Simulation summary

We ran r2SCAN+rVV10 on the reaction O-H* + Mo(cht)(CO)3 → O-Mo(CO)3(cht·H)* (Mo(cht)(CO)3 = tricarbonyl(cycloheptatriene)molybdenum) at a full inhibitor layer of (dimethylamino)trimethylsilane (bound by SiMe3(NMe2) + H* → SiC3H9* + C2H7N; 2.8 per nm²), less one molecule per cell, on amorphous SiO2 with 4.1 OH per nm² (1.45 nm² cell) (remark: not checked against measurements; from a constrained structure, not a true saddle; one patch of a glass that a learned potential made; the slab has a lower form) and found that its ΔE‡ relative to the separated reactants is 0.68 eV, its reaction barrier from the adsorbed state is 1.44 eV and its shift of the transition-state energy by the inhibitor, inhibited less uninhibited surface, each at its best site is 0.63 eV.